Compound & Symmetry & System & Theory & Remark & Result \\
\hline
rhombohedral FeCo$_{3}$ (11$\bar{2}$0) & R$\bar{3}$m, #166 & slab thickness = 4.9 Å & DFT-r2SCAN & - & density of states within about 0.2 eV of the Fermi level 0.732 states/eV per atom; spin polarisation near the Fermi level -56.90 %; largest spin moment on one atom 3.240 μB \\
monoclinic MgPt$_{2}$Si$_{2}$ & C2/m, #12 & - & EV93 & - & density of states within about 0.2 eV of the Fermi level 0.275 states/eV per atom \\
orthorhombic Ba$_{2}$PtSi (0 1 0) & Amm2, #38 & slab thickness = 7.5 Å & DFT-PBEsol & - & density of states within about 0.2 eV of the Fermi level 0.932 states/eV per atom \\
tetragonal PdCuGa (1 0 0) & I4mm, #107 & slab thickness = 6.2 Å & DFT-r2SCAN & - & density of states within about 0.2 eV of the Fermi level 0.442 states/eV per atom \\
tetragonal CrFe$_{3}$Ir$_{4}$ (1 0 0) & I4/mmm, #139 & slab thickness = 3.7 Å & DFT-PBEsol & doubtful & density of states within about 0.2 eV of the Fermi level 1.259 states/eV per atom; spin polarisation near the Fermi level -7.68 %; largest spin moment on one atom 2.655 μB \\
U2W & I4/mmm & (100) surface, 8.5 Å film & DFT-HSE06 & - & density of states within about 0.2 eV of the Fermi level 0.891 states/eV per atom \\
trigonal BaSr$_{2}$Ca$_{4}$ (11$\bar{2}$0) & P3m1, #156 & slab thickness = 6.0 Å & AM05 & - & density of states within about 0.2 eV of the Fermi level 0.940 states/eV per atom \\
SrLa$_{2}$ & - & slab cut parallel to the (110) plane, thickness ≈ 8 Å, Eu substituted for the outermost Sr & LDA+U+SOC & - & density of states within about 0.2 eV of the Fermi level 1.649 states/eV per atom; largest spin moment on one atom 6.787 μB; largest orbital moment on one atom, in size 0.010 μB \\
hexagonal Ti$_{3}$AsSe$_{3}$ (10$\bar{1}$0) & P6$_{3}$/m, #176 & slab thickness = 8.5 Å & DFT-PBEsol & - & density of states within about 0.2 eV of the Fermi level 0.702 states/eV per atom \\
Zr4Ru & I4/m & (101) surface, 12.1 Å film & rev-vdW-DF2 & - & density of states within about 0.2 eV of the Fermi level 1.124 states/eV per atom \\
orthorhombic ZrAuGa (0 0 1) & Pnma, #62 & slab thickness = 11.8 Å & DFT-PBEsol & - & density of states within about 0.2 eV of the Fermi level 0.836 states/eV per atom \\
tetragonal BaPtGe$_{3}$ & I4mm, #107 & - & r2SCAN+SOC & - & density of states within about 0.2 eV of the Fermi level 0.335 states/eV per atom \\
IrNi & I41/amd & (001) surface, 5.6 Å film & DFT-r2SCAN & - & density of states within about 0.2 eV of the Fermi level 1.625 states/eV per atom \\
Hf3IrAu2Al3 & P-62m & - & r2SCAN+SOC & - & density of states within about 0.2 eV of the Fermi level 0.458 states/eV per atom \\
NbPdZn2 & - & (110) film, about 8 Å thick (on the ordered crystal's own axes), with W for the outermost Nb & DFT-PBEsol & - & density of states within about 0.2 eV of the Fermi level 0.532 states/eV per atom \\
tetragonal MgZn$_{2}$Al$_{2}$ (1 0 0) & I4/mmm, #139 & slab thickness = 5.8 Å & DFT (LDA) & doubtful & density of states within about 0.2 eV of the Fermi level 0.479 states/eV per atom \\
trigonal AuAg$_{4}$In (11$\bar{2}$0) & P3m1, #156 & slab thickness = 7.4 Å & DFT-HSE06 & - & density of states within about 0.2 eV of the Fermi level 0.275 states/eV per atom \\
orthorhombic InBi (0 1 0) & Pmmn, #59 & slab thickness = 14.1 Å & DFT-r2SCAN & doubtful & density of states within about 0.2 eV of the Fermi level 0.497 states/eV per atom \\
rhombohedral BaCuZn$_{2}$ & R$\bar{3}$m, #166 & - & DFT-HSE06 & - & density of states within about 0.2 eV of the Fermi level 0.528 states/eV per atom; mean Fermi velocity 6.063 10⁵ m/s \\
Pt2Au & P-3m1 & (0001) surface, 13.9 Å film & WC & - & density of states within about 0.2 eV of the Fermi level 1.152 states/eV per atom \\
Mn3Fe2Co2 & R-3m & (11-20) surface, 3.6 Å film & DFT-HSE06 & - & density of states within about 0.2 eV of the Fermi level 0.217 states/eV per atom; spin polarisation near the Fermi level -12.53 %; largest spin moment on one atom 4.053 μB \\
orthorhombic Al$_{2}$B$_{3}$As$_{3}$Sb$_{2}$ (0 1 0) & Imm2, #44 & slab thickness = 7.5 Å & DFT-HSE06 & doubtful: the cells may differ in a second way, such as a distortion that only some of them made, so their differences needn't come from the stated change & density of states within about 0.2 eV of the Fermi level 0.159 states/eV per atom \\
tetragonal Ti$_{4}$Fe$_{5}$Ga (1 0 1) & P4/mmm, #123 & slab thickness = 8.6 Å & r2SCAN+rVV10 & doubtful & density of states within about 0.2 eV of the Fermi level 0.620 states/eV per atom; spin polarisation near the Fermi level -5.63 %; largest spin moment on one atom 3.019 μB \\
Sr2Mg6Zn3 & P-62m & (10-10) surface, 22.1 Å film & DFT-HSE06 & doubtful & density of states within about 0.2 eV of the Fermi level 0.509 states/eV per atom \\
cubic MgZrPdZn (1 1 0) & F$\bar{4}$3m, #216 & slab thickness = 13.7 Å & DFT-PBEsol & - & density of states within about 0.2 eV of the Fermi level 0.595 states/eV per atom \\
cubic AuBi (1 1 0) & Fm$\bar{3}$m, #225 & slab thickness = 10.3 Å & DFT-HSE06 & - & density of states within about 0.2 eV of the Fermi level 0.523 states/eV per atom \\
RhCu2In & I-4m2 & (100) surface, 5.8 Å film & DFT-PBEsol & - & density of states within about 0.2 eV of the Fermi level 0.379 states/eV per atom \\
monoclinic Cr$_{2}$Rh$_{3}$Pt$_{4}$ & C2/m, #12 & - & DFT-r2SCAN & not the ground state; doubtful & density of states within about 0.2 eV of the Fermi level 0.987 states/eV per atom; spin polarisation near the Fermi level 35.00 %; largest spin moment on one atom 3.072 μB \\
trigonal Sc$_{2}$Zr$_{3}$N$_{4}$ (10$\bar{1}$0) & P$\bar{3}$m1, #164 & slab thickness = 8.3 Å & HISS & - & density of states within about 0.2 eV of the Fermi level 0.290 states/eV per atom \\
tetragonal Ta$_{4}$Rh$_{5}$In & P4/mmm, #123 & - & DFT-r2SCAN & - & density of states within about 0.2 eV of the Fermi level 0.693 states/eV per atom \\
tetragonal Sc$_{3}$RuPt$_{2}$ (1 1 0) & P4/mmm, #123 & slab thickness = 9.3 Å & r2SCAN+SOC & doubtful & density of states within about 0.2 eV of the Fermi level 0.478 states/eV per atom \\
tetragonal La$_{2}$NiAl$_{4}$Ge$_{2}$ (1 0 0) & I4/mmm, #139 & slab thickness = 4.2 Å & DFT-PBEsol & - & density of states within about 0.2 eV of the Fermi level 0.578 states/eV per atom \\